InGaZnO4 (indium gallium zinc oxide) [P2/m], zinc-on-indium antisite, Ga and Zn ordered in rows, charge -1, on the In site with 6 O at 2.15 to 2.21 Å, atom: Zn with 6 O at 2.09 to 2.22 Å, part of the defect
functional: PBEsol ΔSCF on r2SCAN geometries
remark: such values missed their lab check, which had only other elements
Zn 2p core-level shift (CLS) referenced to the ideal bulk crystal: -0.41 eV